Computed values

Formula & System & Method & Remark & Result \\
\hline
a-InGaZnO$_{4}$ obtained at a quenching rate of 270 K ps⁻¹ & O atom (of those within 4 Å) whose 1s level changes most at an O vacancy (charge +2) & LAK with a full core hole on r²SCAN geometries & such values missed their lab check; a learned potential made the glass; some sites aren't minima in HSE06; some sites include a lasting rearrangement of the glass & defect-induced shift of the O K-edge XANES centroid for the same atom (mean of 16 sites) -0.02 eV; shift in the center of gravity of the O K-edge absorption spectrum relative to the same atom in the defect-free structure, lowest value among 16 sites -0.49 eV; highest value over 16 sites of the oxygen K-edge X-ray absorption centroid shift, referenced to the same atom without the defect 0.31 eV; spread (1 s.d.) of the shift in the centre of gravity of the O K-edge absorption among 16 sites 0.22 eV; first-moment (centroid) shift ΔE of the O K-edge absorption versus the same atom in the defect-free host, mean for the 3 sites coordinated to 1 In and 2 Ga -0.15 eV; shift of the centroid of the O K-edge absorption (relative to the same atom without the defect, mean over the 4 sites where it's bonded to 1 In, 1 Ga and 2 Zn) -0.07 eV \\
Br-substituted 2H-MoS$_{2}$ (P63/mmc, 6.25% of the S sublattice, 2.3×10²¹ dopants/cm³) & layered crystal in bulk form, neutral dopant superlattice, r2SCAN+rVV10 cell parameters of the undoped host, SOC excluded & HSE06 on r²SCAN+rVV10 geometries & this method missed its lab check & free-carrier optical mass for light polarised along c (rigid-band host, equal electron concentration) 1.24 m_e; optical mass tensor component normal to c for undoped host bands rigidly filled to the same electron density 0.636 m_e \\
5-layer stack of MoS2 in AbA BaB CbC BaB AbA stacking & site order: bottom to top, uppercase = anion & DFT (LDA) & not checked against measurements; the LDA lacks long-range dispersion & E$_{b}$ per interface 12.73 meV/Å^2 \\
the reaction COOH* → CO* + OH* on Al-terminated RuAl(100) & - & rev-vdW-DF2 & - & C-O separation at the saddle point for the dissociating bond 1.77 angstrom; magnitude of the imaginary vibrational wavenumber at the saddle point, slab kept rigid 125 1/cm; total net Bader charge of the adsorbed species in the TS geometry -1.96 e; zero-point vibrational energy correction to the forward reaction barrier -0.08 eV \\
wet-etch reaction in which aqueous F⁻ breaks the Si-Si bond of silicon modeled as a SiH$_{2}$(OH)-Si(OH)$_{3}$ cluster & microsolvated by 3 extra waters, 1 mol/L etchant, associative route & ωB97M-V/SMD//B3LYP-D4 & this method missed its lab check; the vibrations don't confirm a saddle & relative electronic energy of TS1 (Si–F bond forming, separated reactants = 0) -43.3 kJ/mol \\
zircon-type ZrSiO$_{4}$ & interstitial H (H$_{i}$) diffusion, path: the lowest for long-range travel along one line, charge +1 & DFT (r2SCAN) & not checked against measurements & migration barrier E$_{m}$ 0.37 eV; migration volume (positive if pressure raises the barrier) -0.2 Å^3; rate of change of the diffusion barrier with equibiaxial tensile strain in the (001) plane 16 meV/%; smallest signed change in migration barrier per unit tensile strain over all orientations, uniaxial stress along [100] 7 meV/%; upper limit over orientations of the slope of hopping barrier versus tensile strain, uniaxial loading along [100] 8 meV/% \\
Pca2₁ HfO$_{2}$ with 3.12% C on the cation sites & zero stress, one Hf$_{31}$CO$_{64}$ SQS supercell, best unconstrained minimum-energy path found for switching 32 f.u. & DFT (r2SCAN) & not checked against measurements & polarisation switching barrier 72.5 meV per formula unit \\
a-Al$_{2}$O$_{3}$ (7.2 OH/nm²) & MoO2Cl2 adsorbed on a full inhibitor layer of pivalic acid (bound by tBuCOOH + OH* → C5H9O2* + H2O; 3.6 per nm²), in-plane cell area 1.11 nm² & r²SCAN+rVV10 & not checked against measurements; one patch of a glass that a learned potential made; the slab has a lower form & adsorption energy of the intact molecule, negative when bound -0.33 eV \\
gaseous AsMe & name: methylarsenic & CCSD(T)//ωB97X-D3(BJ) & not checked against measurements & first vertical ionization energy 8.70 eV; EA (vertical) 0.64 eV; adiabatic electron affinity EA_ad 0.72 eV; VDE of the anion 0.71 eV \\
free pair of neutral beryllium and lead atoms & state: lowest found, energy reference: free atoms & scalar-relativistic r²SCAN & not checked against measurements; lacks spin-orbit coupling, which matters here & potential energy of interaction with the atoms 1.4 Å apart 10.59 eV; potential energy of interaction with the atoms 1.5 Å apart 6.811 eV; potential energy of interaction with the atoms 1.6 Å apart 4.125 eV; potential energy of interaction with the atoms 1.8 Å apart 0.890 eV; potential energy of interaction with the atoms 2 Å apart -0.633 eV; potential energy of interaction with the atoms 2.2 Å apart -1.236 eV \\
body-centered cubic Ta & Mn–vacancy pair moving on the Ta sublattice, path: the lowest for long-range travel & DFT-PBEsol & - & migration barrier E$_{m}$ 1.62 eV \\
clean (0001) surface of ruthenium & reaction [C6H17N2Si]* + Hf(MeCp)2Me(OMe) → Me* + [C6H17N2Si]Hf(MeCp)2(OMe)* (Hf(MeCp)2Me(OMe) = methoxo(methyl)bis(methylcyclopentadienyl)hafnium) at a full inhibitor layer of bis(dimethylamino)dimethylsilane (bound by SiMe2(NMe2)2 → SiC6H17N2* + ½ H2; 1.9 per nm²), in-plane cell area 1.57 nm² & rev-vdW-DF2//r²SCAN+rVV10 & not checked against measurements & energy of the adsorbed products relative to the separated reactants 0.54 eV \\